Simulation summary

ordered Cd$_{0.5}$Zn$_{0.5}$S (space group P3m1), +2% biaxial strain in the (10-10) plane
functional: vdW-DF-C09
mean electron mass: 0.14 m_e

rocksalt potassium fluoride, +2% uniaxial strain along [001], other dimensions held
functional: GGA-PBEsol
mean electron mass: 0.54 m_e

barium oxide (space group P4/nmm)
functional: r2SCAN meta-GGA
mean electron mass: 0.70 m_e
observed: BaO (phase not stated): electron mass 0.59 m_e (600 K, Hall mobility)

nickel metavanadate (space group C2/m)
functional: GGA-PBEsol
remark: doubtful
mean electron mass: 5.23 m_e